Computed values

PBEsol predicts that Hf on the Zr site in ZrMnP in Pnma, no. 62 (25% Hf) has a lattice constant a of 6.353 Å, a lattice constant b of 3.592 Å, a lattice constant c of 7.385 Å, a mean distance from the doped site to its 15 nearest neighbours of 2.917 Å and a change in volume per atom of -0.629 %.
r2SCAN+D3(BJ) predicts that CdAl2SnO6 in P-3m1, no. 164 has a lattice constant a of 3.155 Å and a lattice constant c of 13.36 Å.
r²SCAN gives Nb substituting for V in Ta2VO6 in P42/mnm (1 in 4) (remark: not the ground state) a lattice constant a of 4.820 Å, a lattice constant c of 9.017 Å, a mean distance from the doped site to its 6 nearest neighbours of 2.114 Å and a change in volume per atom of 0.958 %.
HSE06 predicts that Ga on the Mg site (site 3 of 3) in Mg4STe3 in Pmn2_1, no. 31 (1 in 16) has a lattice constant a of 8.910 Å, a lattice constant b of 7.682 Å, a lattice constant c of 7.175 Å, a mean distance from the doped site to its 4 nearest neighbours of 2.762 Å and a change in volume per atom of 0.345 %.
r²SCAN gives Si on the P site in In4N2PAs in P3m1, no. 156 (1 in 4) a lattice constant a of 3.864 Å, a lattice constant c of 12.90 Å, a mean distance from the doped site to its 4 nearest neighbours of 2.494 Å and a change in volume per atom of 0.033 %.
r²SCAN gives P on the N site (site 2 of 2) in CdSiN2 in Pna2_1, no. 33 (1 in 16) a lattice constant a of 5.510 Å, a lattice constant b of 6.790 Å, a lattice constant c of 5.285 Å, a mean distance from the doped site to its 2 nearest neighbours of 2.161 Å and a change in volume per atom of 4.274 %.
PBEsol predicts that Mn on the Ru site in Ru3Pt in P6_3/mmc, no. 194 (8.33% Mn) has a lattice constant a of 5.410 Å, a lattice constant c of 4.304 Å, a mean distance from the doped site to its 12 nearest neighbours of 2.674 Å and a change in volume per atom of -0.615 %.
r²SCAN gives Fe on the Ni site in Ir2CoNiAl4 in P4/mmm, no. 123 (1 in 4) a lattice constant a of 4.169 Å, a lattice constant c of 5.837 Å, a mean distance from the doped site to its 8 nearest neighbours of 2.517 Å and a change in volume per atom of -0.287 %.
r²SCAN predicts that Au on the In site in InSb (indium antimonide) in P3m1, no. 156 (1 in 18) has a lattice constant a of 4.593 Å, a lattice constant c of 7.619 Å, a mean distance from the doped site to its 4 nearest neighbours of 2.685 Å and a change in volume per atom of -1.216 %.
PBEsol gives La6ZnGa5 in Immm, no. 71 a lattice constant a of 5.242 Å, a lattice constant b of 7.416 Å, a lattice constant c of 15.75 Å, a density of 6.764 g/cm³, a mean distance to the nearest neighbour of 3.201 Å and a shortest distance between two atoms of 3.183 Å.
r²SCAN predicts that F on the O site (6-fold site) in RbSr2BiO5 in Immm, no. 71 (1 in 20) has a lattice constant a of 4.291 Å, a lattice constant b of 6.338 Å, a lattice constant c of 11.65 Å, a mean distance from the doped site to its 2 nearest neighbours of 2.224 Å and a change in volume per atom of 2.114 %.
HSE06 predicts that CsMg2Hg2As3 in Pmmm, no. 47 has a lattice constant a of 4.464 Å, a lattice constant b of 4.499 Å, a lattice constant c of 10.98 Å, a density of 6.076 g/cm³, a mean distance to the nearest neighbour of 2.837 Å and a mean distance from Cs to its 20 nearest neighbours of 4.198 Å.
r²SCAN predicts that Hg substituting for Ga (4-fold site) in Sr2ZnGa3Al4 in P-4m2 (1 in 12) has a lattice constant a of 4.368 Å, a lattice constant c of 11.07 Å, a mean distance from the doped site to its 4 nearest neighbours of 2.650 Å and a change in volume per atom of 0.677 %.
r²SCAN predicts that Mn substituting for Bi in Bi2O2Te in I4/mmm (1 in 10) has a lattice constant a of 3.968 Å, a lattice constant c of 12.80 Å, a mean distance from the doped site to its 4 nearest neighbours of 1.904 Å and a change in volume per atom of -0.922 %.
r²SCAN gives Al on the Ga site in In3GaBi4 in P-43m, no. 215 (1 in 4) a lattice constant a of 6.471 Å, a mean distance from the doped site to its 10 nearest neighbours of 3.198 Å and a change in volume per atom of 0.629 %.
r²SCAN predicts that Ti on the Ru site in B2 ruthenium aluminide in Pm-3m, no. 221 (1 in 16) has a lattice constant a of 2.994 Å, a mean distance from the doped site to its 8 nearest neighbours of 2.713 Å and a change in volume per atom of 1.137 %.